| Compound | Symmetry | System | Theory | Remark | Result |
|---|---|---|---|---|---|
| tetragonal CaLuS2 | P4/mmm | fixed CaLaS2 cell | WC | - | calculated band gap E_g 0.00 eV |
| Pb7SnSe8 | P4/mmm | - | HSE06 hybrid DFT | - | calculated band gap E_g 0.34 eV |
| orthorhombic AlSnTa | Imma | - | WC | - | cell volume per atom 22.6 Å3/atom |
| Ag3PO4 | R3c | - | DFT (PBEsol) | without LO-TO splitting | maximum zone-center phonon frequency (no LO-TO splitting) 986 cm-1 |